| formula | space group | system | functional | remark | result |
|---|---|---|---|---|---|
| H-covered Si0.5Ge0.5(001)-(2×1) under −2.0% epitaxial strain, commensurate with Si | - | reaction PH3(g) + H* → PH2* + H2(g) (exchange with a surface group; the two bonds swap partners) at a surface Si atom, in-plane supercell area 2.36 nm² | HSE06-D3(BJ)//r2SCAN+rVV10 | not checked against measurements; one random arrangement of the alloy | energy of adsorption before reaction, with negative values for bound states -0.33 eV; energy change on going from the separated reactants to the separated products -0.36 eV; E(adsorbed products) − E(separated reactants), before desorption -0.42 eV; product desorption energy 0.06 eV |
| monoclinic hafnia | #14 | N_O, charge 0, spin 1/2, on the O site with 3 Hf at a mean 2.08 Å, about C1 symmetry, nucleus: Hf with 6 O at 2.04 to 2.23 Å and 1 N at 2.10 Å, 2.1 Å from the atom with the most spin | DD-PBE0 on HSE06 geometries | this charge is never the stable one; the isotropic part lacks core polarization | isotropic component of the ¹⁷⁷Hf hyperfine tensor -23.7 MHz; ¹⁷⁷Hf dipolar HFC A_dip (A∥ = A_iso + 2A_dip) 0.86 MHz |
| AlN(0001) with every outermost Al atom capped, 75% by NH2 and 25% by NH3 | - | (cyclopentadienyl)trimethoxohafnium adsorbed, in-plane cell area 1.00 nm² | r2SCAN+rVV10 | the polar slab has an unscreened field | nearest-neighbour distance from the molecule's Hf to surface H 3.31 angstrom; net Bader charge on the adsorbed molecule -0.01 e |
| single Co atom on suspended single-layer 1H-WS2 with one V_S in the top face | - | - | r2SCAN+rVV10 | this method missed its lab check | E_ads at the most favorable site, referenced to the isolated atom, positive for binding 3.69 eV; transition-state energy for penetration relative to the free atom 0.46 eV; adsorption energy at the most stable site relative to bulk Co, negative if more stable than the bulk 1.20 eV; energy at the through-sheet saddle point with respect to bulk cobalt 5.36 eV; relative energy of the deepest site (zero: adatom on pristine sheet) -1.55 eV; saddle-point energy for permeation through the sheet, relative to an adatom on the pristine sheet 2.61 eV |
| substitutional chlorine impurity (Cl_O) in an amorphous oxide of In and Zn in the atomic ratio 1:2 | - | O site, d(O–Zn) = 1.96, 2.03 Å and d(O–In) = 2.06, 2.46 Å in the pristine structure | DD-PBE0 | a learned potential made the glass; not checked against measurements; one site in one model; the ion has left its site, so it's more like an interstitial near a neutral vacancy; a lower form of another sort isn't counted | transition level ε(+/-) measured down from the CBM -0.18 eV |
| α-cristobalite SiO2(101) with 4.9 single silanols per nm² | - | Hf atom (in C8H19HfN2; bonded to 2 N and C, and to 2 O of the surface) of the adsorbed product of the step O-Hf(NEt2)3* → O-Hf(NEt2)(NEtCHMe)* + HNEt2 (earlier: Hf(NEt2)4 binds at O-H and loses NEt2 as HNEt2), coverage 0.61 per nm² | HSE06 ΔSCF on r2SCAN+rVV10 geometries | its lab check passed, but had no case like this; its calibration, in a metal, may not carry over; the product may have lower forms; less sure for a transition metal in a compound | Hf 4f7/2 binding energy (referenced to the vacuum level of the adsorbate-free surface, calibrated to one measured line) 20.70 eV |
| bixbyite indium(III) oxide | #206 | nearest-neighbor C_O–W_In pair, charge +3, C1 symmetry, local vibrational mode: the 2nd highest of 2 found about its light atoms | PBEsol at r2SCAN's lattice | its lab check passed, but had no case like this | harmonic frequency ω 733 cm⁻¹ |
| the reaction RuO(OH)* → RuO2* + H* on Ru(0001) | - | - | rev-vdW-DF2 | - | transition-state O–H bond length for the bond being broken 1.42 angstrom; TS imaginary mode frequency with a frozen slab (absolute value) 1262 cm⁻¹; total net Bader charge of the adsorbed species in the TS geometry -0.79 e; ΔZPE‡ (forward) -0.21 eV |
| bare non-crystalline InGaZnO4 | - | surface Ga atom (bonded to 3 O, and to C of the adsorbate; 1.8 Å below the adsorbate-free surface's top heavy atom) beside intact adsorbed CO, coverage = 0.86/nm2 | HSE06 ΔSCF on r2SCAN+rVV10 geometries | its lab check passed, but had no case like this; one small patch, and a learned potential made the glass; a bond of the surface opens | Ga 2p3/2 BE shift from the substrate signal -0.19 eV |
| amorphous Al2O3 with 7.2 OH per nm² | - | tetrakis(dimethylamido)hafnium adsorbed on a full inhibitor layer of aniline (bound by aniline + OH* → C6H6N* + H2O; 4.5 per nm²), less one molecule per cell,, 1.11 nm² cell, gas at 10 Pa | transition-state theory on rev-vdW-DF2//r2SCAN+rVV10 | not checked against measurements; one patch of a glass that a learned potential made; the slab has a lower form; with estimated vibrations | base-10 logarithm of the equilibrium fractional coverage of the intact adsorbate at 250 °C, without reactions -10.1 |
| a Si dangling bond (backed by three Si) near the interface of Al2O3 on Si(001) | - | 0.9 Å into the Si from interface 1, the upper (001) face of Si against Al2O3, total charge 0, reaction: Si-H → bare Si + H in a nearby bond | hybrid DFT (HSE06) | one path at one site in one model; the atom ends bonded to another, not bare; the products have a lower arrangement; this method missed its lab check | barrier height for the reverse reaction 0.51 eV; ΔE_rxn 1.47 eV |
| a 3-atom Pt cluster on monolayer 1T-HfS2 | - | lowest form found, including any reaction with the surface | rev-vdW-DF2 | the same calculation in r2SCAN+rVV10 missed its lab check; it reacts with the surface, and a lower structure may well be missing; the program warned about an electronic state | energy released per atom on forming the adsorbed cluster from free gas-phase atoms (positive if exothermic) 4.84 eV |
| diamond (carbon) | - | H_i, total magnetic moment 1 μB for q = 0 and 0 μB for q = -1 | r2SCAN + one-dimensional multiphonon theory with HSE06 coupling | other routes probably dominate; such values missed their lab check badly, and real capture can be far faster | electron capture cross section by direct multiphonon emission at 300 K for the defect in charge state 0 5.4e-20 cm² |
| Ca-doped monoclinic Hf0.5Zr0.5O2 (P21/c) with Ca on 3.12% of cation sites and charge-compensating vacancies on 1.56% of O sites | - | lattice-matched to the polar phase's (111) plane under +2% biaxial strain, own minimum-energy orientation, cation disorder from a single Zr16Hf15CaO63 SQS | DFT (r2SCAN) | not checked against measurements | shortest lattice parameter of the pseudocubic cell 4.977 angstrom; intermediate-length cell edge in the pseudocubic setting 5.145 angstrom; longest pseudocubic axis 5.337 angstrom |
| Hf,C-codoped wurtzite AlN with 2.08% of the cation sites occupied by Hf and 2.08% of the anion sites by C | - | unstressed, disorder represented by a single Al47HfCN47 quasirandom cell | DFT-LDA | the same calculation in r2SCAN+rVV10 missed its lab check | ordinary component of the high-frequency dielectric tensor, E ⊥ c 4.58; electronic dielectric constant along [0001] 4.85 |
| N2H4* → NH2NH* + H* on Mo(321) | - | - | harmonic transition-state theory on optB88-vdW//rev-vdW-DF2 | the same calculation in rev-vdW-DF2 missed its lab check on barriers | log10 of the forward rate constant in s⁻¹ at 200 °C 7.7; log10 of the forward rate constant in s⁻¹ at 300 °C 8.6; log10 of the forward rate constant in s⁻¹ at 400 °C 9.2; log10 of the reverse rate constant in s⁻¹ at 300 °C, per site at unit coverages -2.1; log10 of the reaction probability per gas-surface collision at 300 °C 0.0 |
| bare Cu(100) | - | ordered monolayer of the phosphonic acid C6H7O3P (R-PO(OH)2 → RPO3H* + ½ H2, R = phenyl), 4.51 molecules per nm², 2 per cell | optB88-vdW on rev-vdW-DF2 geometries | this kind of calculation missed its lab check; such changes were mostly too negative; noisy by about 0.05 eV | work function change upon coating -1.72 eV |
| baddeleyite (zirconium dioxide) | - | As_O, most stable geometry for each charge state | DD-r2SCAN | not checked against measurements | trace of the relaxation volume tensor for q = +1, E_F at the VBM 15.7 Å³; relaxation volume of the defect with charge +1, electron chemical potential at the CBM 16.0 Å³; biaxial strain coefficient of the formation energy ((001) plane, tensile strain positive) in charge state +1, Fermi energy at the valence-band maximum -224 meV/%; first derivative of the defect formation energy with respect to tensile strain, [100] uniaxial stress, q = +1, Fermi level pinned at the top of the valence band -152 meV/% |
| β-Si3N4(0001) with 6.0 NH2 and 6.0 NH per nm² | - | etch step (*N)2(*NH)SnF + HF(g) → (*N)2SnF2···*NH2 (HF adding across the Sn-N back bond (to *NH); Sn in place of the reacting Si atom), 1.50 nm² cell | HSE06-D3(BJ)//r2SCAN+rVV10 | not checked against measurements | energy change on adsorption of the intact reactant (negative if bound) -0.72 eV; product energy minus the sum of the isolated reactant energies -1.06 eV |
| amorphous In-Ga-Zn oxide (In:Ga:Zn = 1:1:2) | - | O atom (bonded to 2 In and 1 Zn at 1.91 to 2.07 Å), defect-free, quenched sample 6 | HSE06 on r2SCAN geometries | such values missed their lab check; a learned potential made the glass | C_Q(¹⁷O) 3.47 MHz |
| CCHNHC adsorbed on Ni(111) | - | - | rev-vdW-DF2 | - | net QTAIM charge on the adsorbate -0.68 e; adsorption-induced work function shift Δφ for a surface area of 0.85 nm² per adsorbate -1.11 eV; highest harmonic vibrational frequency of the adsorbate 3417 cm⁻¹ |
| gas-phase dissociative electron attachment e⁻ + Ti(OMe)4(OH2) → Ti(OMe)3(OH2) + OCH3⁻ | - | - | ωB97M-V//ωB97X-D3(BJ) | not checked against measurements | reaction threshold energy from thermochemistry at 0 K 2.27 eV |
| gas-phase dissociation HfCp2Cl2⁺ → HfCp2Cl⁺ + Cl | - | - | ωB97M-V//ωB97X-D3(BJ) | not checked against measurements | dissociation energy at 0 K 2.12 eV |
| hydrogenated amorphous silicon carbide (SiC:H) with 42% H (modelled as Si40C44H60) | - | reaction Si-H + NH3 → Si-NH2 + H2 of one molecule with one Si-H bond, at one 1.5 Å bond picked for a low product, with the attacked Si bonded to 1 H and 3 C, and the leaving H to 1 Si | transition-state theory on r2SCAN+rVV10 | not checked against measurements; the glass is a bond-switching model; other bonds change too; may be several orders of magnitude too high; includes the molecule's move from another atom, where it may react more easily; no tunnelling or back reaction | base-10 logarithm of the unimolecular rate constant in s⁻¹ for reaction of the pre-reactive complex at 25 °C -3.8 |